A Cl atom (bonded to Al) of intact adsorbed AlCl3 on α-quartz SiO2(10-10) bearing 7.6 vicinal Si-OH per nm² (adsorbed at an areal density of 0.76/nm²) was studied in r²SCAN on r²SCAN+rVV10 geometries, where its atoms-in-molecules (AIM) charge on Cl in the ground state equals -0.80 e, its Bader charge on Cl in the core-hole state, including the charge of the hole equals 0.04 e and its Bader electrons gained by the adsorbate upon core-hole creation (overestimates the charge transfer) equals 0.08. A Cl atom (bonded to 3 W of the surface; one of 3 alike) of the adsorbed product of the step TiCl2* → TiCl* + Cl* (earlier: TiCl4 dissociates at its bond to Cl, then the fragment gives Cl to the face) on adsorbate-free W(110) (adsorbed at an areal density of 0.88/nm²) was studied in r²SCAN on r²SCAN+rVV10 geometries (remark: the product may have lower forms), where its atoms-in-molecules (AIM) charge on Cl in the ground state equals -0.65 e, its Bader charge on Cl in the core-hole state, including the charge of the hole equals -0.13 e, its Bader electrons gained by the adsorbate upon core-hole creation (overestimates the charge transfer) equals 0.55 and its max–min spread in initial-state Cl 2p3/2 chemical shifts among like atoms equals 0.10 eV. A Cl atom (in CH3AlCl; bonded to Al, and to Si of the surface) of reacted AlMe2Cl (split into CH3AlCl (on Si) and CH3 (on Si)) on bare Si(111), with adatoms and rest atoms (2×2) (coverage 0.65 per nm²) was studied in r²SCAN on r²SCAN+rVV10 geometries (remark: the real surface's full reconstruction is left out; other products may be lower), where its atoms-in-molecules (AIM) charge on Cl in the ground state equals -0.80 e, its Bader charge on Cl in the core-hole state, including the charge of the hole equals -0.10 e and its Bader electrons gained by the adsorbate upon core-hole creation (overestimates the charge transfer) equals 0.32. Within r²SCAN on r²SCAN+rVV10 geometries, a Cl atom (in Cl5Si2; bonded to Si; one of 5 alike) of the adsorbed product of the step O-H* + Si2Cl6 → O-Si(SiCl3)Cl2* + HCl (SiCl3 = trichlorosilyl) on OH/H-terminated GaAs(110) (one OH on each top-layer Ga, one H on each top-layer As) (adsorbed at an areal density of 0.74/nm²) (remark: the surface is metastable, as it has a lower form; the product may have lower forms) is found to have an atoms-in-molecules (AIM) charge on Cl in the ground state of -0.73 e, a Bader charge on Cl in the core-hole state, including the charge of the hole of 0.03 e, a Bader electrons gained by the adsorbate upon core-hole creation (overestimates the charge transfer) of 0.11 and a max–min spread in initial-state Cl 2p3/2 chemical shifts among like atoms of 0.30 eV. A Cl atom (bonded to Ti; one of 3 alike) of intact adsorbed TiCl4 on bare (100)-oriented germanium surface with asymmetric dimers in a primitive (2×2) pattern (adsorbed at an areal density of 0.78/nm²) was studied in r²SCAN on r²SCAN+rVV10 geometries, where its atoms-in-molecules (AIM) charge on Cl in the ground state equals -0.60 e, its Bader charge on Cl in the core-hole state, including the charge of the hole equals 0.01 e, its Bader electrons gained by the adsorbate upon core-hole creation (overestimates the charge transfer) equals 0.30 and its max–min spread in initial-state Cl 2p3/2 chemical shifts among like atoms equals 0.16 eV. Within r²SCAN on r²SCAN+rVV10 geometries, a Cl atom (in Cl3Si; bonded to Si) of the adsorbed product of the step SiCl4 → SiCl3* + Cl* on adsorbate-free Ru(0001) (adsorbed at an areal density of 0.99/nm²) (remark: the product may have lower forms) is found to have an atoms-in-molecules (AIM) charge on Cl in the ground state of -0.74 e, a Bader charge on Cl in the core-hole state, including the charge of the hole of -0.05 e and a Bader electrons gained by the adsorbate upon core-hole creation (overestimates the charge transfer) of 0.72. A Cl atom (bonded to Ge, and to Si of the surface) of intact adsorbed GeCl4 on bare NiSi (010) substrate (Pnma axes, b < a, c) (adsorbed at an areal density of 0.89/nm²) was studied in r²SCAN on r²SCAN+rVV10 geometries (remark: the thin slab distorts; the surface is metastable, as it has a lower form; partly dissociated, with a bond stretched by over 18%; at best metastable, as a reacted form is lower), where its atoms-in-molecules (AIM) charge on Cl in the ground state equals -0.65 e, its Bader charge on Cl in the core-hole state, including the charge of the hole equals -0.07 e and its Bader electrons gained by the adsorbate upon core-hole creation (overestimates the charge transfer) equals 0.57. Within r²SCAN on r²SCAN+rVV10 geometries, a surface Cl atom (bonded to Hf of the adsorbate; level with the adsorbate-free surface's top heavy atom) beside reacted Hf(NMe2)4 (turned into C8H24ClHfN4 (with Cl from the slab, on Si)) on Si0.5Ge0.5(100)-(2×1), with one Cl on each dimer atom (coverage 0.82 per nm²) (remark: one random arrangement of the alloy; other products may be lower) is found to have an atoms-in-molecules (AIM) charge on Cl in the ground state of -0.70 e and a Bader charge on Cl in the core-hole state, including the charge of the hole of -0.04 e. A Cl atom (bonded to Mo; one of 2 alike) of intact adsorbed MoOCl4 on hydroxyl-covered monoclinic ZrO2(-111) with a bridging OH density of 4.5 × 10¹⁴ cm⁻² (adsorbed at an areal density of 0.75/nm²) was studied in r²SCAN on r²SCAN+rVV10 geometries (remark: a bond of the surface opens), where its atoms-in-molecules (AIM) charge on Cl in the ground state equals -0.50 e, its Bader charge on Cl in the core-hole state, including the charge of the hole equals 0.09 e, its Bader electrons gained by the adsorbate upon core-hole creation (overestimates the charge transfer) equals 0.24 and its max–min spread in initial-state Cl 2p3/2 chemical shifts among like atoms equals 0.18 eV. Within r²SCAN on r²SCAN+rVV10 geometries, a Cl atom (bonded to Mo, and to Ti of the surface; one of 3 alike) of intact adsorbed MoOCl4 on bare TiN(100) (coverage 0.86 per nm²) (remark: partly dissociated, with a bond stretched by over 18%; may be in another magnetic state) is found to have an atoms-in-molecules (AIM) charge on Cl in the ground state of -0.61 e and a max–min spread in initial-state Cl 2p3/2 chemical shifts among like atoms of 0.19 eV. Within r²SCAN on r²SCAN+rVV10 geometries, a Cl atom (bonded to Cl, and to Ga of the surface) of intact adsorbed Cl2 on bare, unpassivated (10-10) GaN (adsorbed at an areal density of 1.01/nm²) (remark: at best metastable, as a reacted form is lower) is found to have an atoms-in-molecules (AIM) charge on Cl in the ground state of -0.09 e.